First-principles data

Within r2SCAN+rVV10, atomic F/GaN(10-10), clean surface (adsorbate loading of 1.01 per nm²) is found to have a shortest interfacial F-Ga bond, adsorbate F to substrate Ga of 1.76 Å.